DFT results

Q: What does DFT (PBEsol) give for AlNbO4 in Pnc2 (-1.5% biaxial strain in the (100) plane)?
A: The cell volume per atom is 10 Å^3/atom.